Simulation summary

formula; symmetry; method; mixing energy relative to Mg3Pr and Cd3Pr in the Fm-3m structure [meV/atom]; Poisson's ratio (Voigt–Reuss–Hill average); longitudinal sound velocity vl (polycrystalline) [km s⁻¹]; polycrystalline transverse sound velocity [km s⁻¹]; θD^el [K]
PrCdMg2; #225; MACE-MPA-0 (machine-learned potential); 4.961; 0.231; 3.885; 2.299; 262.5